* amorphous HfO2 surface bearing 6.7 OH groups per nm², tetrakis(dimethylamido)hafnium adsorbed on a full inhibitor layer of (3-aminopropyl)triethoxysilane (bound by APTES + H* → SiC7H18NO2* + C2H6O; 1.7 per nm²), less one molecule per cell,, 1.19 nm² cell: transition-state theory on optB88-vdW//r2SCAN+rVV10 (remark: not checked against measurements; one patch of a glass that a learned potential made; the reference layer relaxed to a lower form; with estimated vibrations) Arrhenius activation energy E_a,des for desorption of the intact molecule, T = 250 °C 1.60 eV, base-10 logarithm of the rate constant for desorption of the intact molecule in s⁻¹ at 150 °C 3.2, base-10 logarithm of the rate constant for desorption of the intact molecule in s⁻¹ at 250 °C 6.9, base-10 logarithm of the rate constant for desorption of the intact molecule in s⁻¹ at 350 °C 9.3
* NH-terminated TiN(111) (a full NH monolayer on the sites of the next N layer), MoOCl4 adsorbed, 0.93 nm² cell: transition-state theory on r2SCAN+rVV10 (remark: not checked against measurements; crowded by its periodic images; the adsorbed molecule is an ion) Arrhenius activation energy E_a,des for desorption of the intact molecule, T = 250 °C 2.78 eV, log10(ν_des / s⁻¹) for desorption of the intact molecule at 250 °C 16.7, base-10 logarithm of the rate constant for desorption of the intact molecule in s⁻¹ at 150 °C -16.4, base-10 logarithm of the rate constant for desorption of the intact molecule in s⁻¹ at 250 °C -10.0, base-10 logarithm of the rate constant for desorption of the intact molecule in s⁻¹ at 350 °C -5.7, base-10 logarithm of the rate constant for desorption of the intact molecule in s⁻¹ at 450 °C -2.7
* clean (0001) surface of ruthenium, HfCl4 adsorbed on a full inhibitor layer of imidazole (bound by imidazole → C3H3N2* + ½ H2; 4.4 per nm²), less one molecule per cell,, 1.57 nm² cell: transition-state theory on r2SCAN+rVV10 (remark: not checked against measurements; with estimated vibrations) Arrhenius activation energy E_a,des for desorption of the intact molecule, T = 250 °C 2.65 eV, log10(ν_des / s⁻¹) for desorption of the intact molecule at 250 °C 17.6, base-10 logarithm of the rate constant for desorption of the intact molecule in s⁻¹ at 150 °C -13.9, base-10 logarithm of the rate constant for desorption of the intact molecule in s⁻¹ at 250 °C -7.9, base-10 logarithm of the rate constant for desorption of the intact molecule in s⁻¹ at 350 °C -3.8
* bare W(110), tetrakis(dimethylamido)hafnium adsorbed on a full inhibitor layer of phenylphosphonic acid (bound by PhPO3H2 → PC6H6O3* + ½ H2; 2.0 per nm²), 1.48 nm² cell: transition-state theory on optB88-vdW//r2SCAN+rVV10 (remark: not checked against measurements; with estimated vibrations) Arrhenius activation energy E_a,des for desorption of the intact molecule, T = 250 °C 1.01 eV, base-10 logarithm of the rate constant for desorption of the intact molecule in s⁻¹ at 150 °C 7.1, base-10 logarithm of the rate constant for desorption of the intact molecule in s⁻¹ at 250 °C 9.4, base-10 logarithm of the rate constant for desorption of the intact molecule in s⁻¹ at 350 °C 10.9